Calculated properties

[SevenNet-l3i5 (machine-learned potential)] CdCoO2 in P4/nmm (remark: not the ground state): volume = 12 Å³ per atom